Computed values

r²SCAN predicts that Hf8C2N3 (C2/m, monoclinic) has a bulk resistivity times mean free path along the axis where the product is largest of 26.3 ×10⁻¹⁶ Ω m².
r2SCAN+rVV10 shifted to the HSE06 gap predicts that C5H3NO5 (C2/c, monoclinic) has a long-wavelength refractive index of 1.83, an ε_inf of 3.34, a refractive index at 589 nm of 1.94, a long-wavelength refractive-index anisotropy of 0.313, a 589 nm birefringence of 0.413 and an Abbe number of 8.0.
r²SCAN gives ScPtSi2 (Cmcm, orthorhombic) an ε_2^inter(3 eV) of 15 and an ε_2^inter(5 eV) of 7.6.
r2SCAN+rVV10 gives C6H13Cl2CoN5O4 (P-1) a mean Bader atomic volume of cobalt of 9.6 Å^3, a mean Bader atomic volume of carbon of 9.0 Å^3, a mean Bader atomic volume of oxygen of 17.4 Å^3, a mean Bader atomic volume of nitrogen of 12.1 Å^3, a mean Bader atomic volume of hydrogen of 3.0 Å^3 and a mean Bader atomic volume of chlorine of 30.3 Å^3.
r2SCAN+rVV10 gives BiInTe (Pnma, orthorhombic) an electron density-of-states effective mass of 0.52 m_0, an effective conduction band density of states (300 K) of 9.4e+18 cm⁻³, a gap to the next-higher conduction band of 0.06 eV, an effective mass (holes) of 0.65 m_0, a valence band DOS mass of 1.5 m_0 and an effective density of states in the valence band at 300 K of 4.5e+19 cm⁻³.
r²SCAN predicts that La3PtIn (C2/m, monoclinic) has a per-atom electron population of the occupied In(5s) states of 1.2, a band center ε_5s − E_F of occupied In states of -5.30 eV, a per-atom electron population of the occupied In(5p) states of 2.2 and a band center ε_5p − E_F of occupied In states of -1.35 eV.
r2SCAN+rVV10 gives NaPbMgCl6 (P-31c) a spontaneous magnetization of 0.051 T.
r²SCAN predicts that Ta2MnCoIr2Zn2 (P-4m2, tetragonal) has a N_5d(E_F) of Ta in states/(eV·Ta atom) of 0.34, a N_3d(E_F) of Mn in states/(eV·Mn atom) of 0.70, a N_3d(E_F) of Co in states/(eV·Co atom) of 0.14, a N_5d(E_F) of Ir in states/(eV·Ir atom) of 0.20 and a N_3d(E_F) of Zn in states/(eV·Zn atom) of 0.008.
r²SCAN predicts that Cs2KTlF6 (Fm-3m) has an E_form of -2.69 eV per atom.
r2SCAN+rVV10 predicts that C10H16ClNO4 (P21/m, monoclinic) has a band gap pressure coefficient of -201 meV/GPa, a calculated hydrostatic deformation potential of the gap (dE_g/dlnV) of 2.43 eV, a calculated dE_g^dir/d ln V of 1.96 eV and a bulk modulus of 12.1 GPa.
r²SCAN gives Na3Zn2SbO6 (C2/m, monoclinic) a volume per atom of 11.1 Å3/atom.
r²SCAN gives LaRhAu2 (C2/c, monoclinic) a volume per atom of 21.1 Å3/atom.